Simulation summary

compound; symmetry; case; theory; surface energy σ [J/m2]
CdZn3Se4; P-43m; (211) surface; r²SCAN; 0.58
Pt2CoFe; #123; (212)-oriented surface; r²SCAN; 2.15
ZnMg3Y4; #123; (110)-oriented surface; r2SCAN+rVV10; 1.14
Zr3AlC2 MAX phase; P63/mmc; (0001) surface; r²SCAN; 1.91